Calculated properties

PET-MAD-S 1.6 (machine-learned potential) predicts that trigonal VTaNbC3 (space group P-3m1) (ordered, space group P-3m1, 33% unlike pairs) has a cell volume per atom of 10 Å^3/atom.
Stillinger-Weber (force field) gives orthorhombic ordered Cd0.4Zn0.6Se0.8Te0.2 (space group Imm2) ((001) in-plane biaxial strain of -1.5%) a cell volume per atom of 25 Å^3/atom.
rev-vdW-DF2 predicts that orthorhombic ordered W0.25Mo0.75Se2 (space group Pmm2) ((010) in-plane biaxial strain of -1.2%) has a cell volume per atom of 20 Å^3/atom.
PET-MAD-S 1.6 (machine-learned potential) predicts that orthorhombic ordered Hf0.25Zr0.75O2 (space group Pmm2) (under uniaxial strain of +2% in the [010] direction) has a cell volume per atom of 11 Å^3/atom.